BaO3Zr [#140] by PBEsol → static dielectric constant 55.7 [experimental value: BaO3Zr (Pm-3m): static permittivity 43 (ceramic, at 1 MHz)]
LiO4PZn [#82], -0.5% uniaxial strain along [100] by PBEsol → static dielectric constant 5.8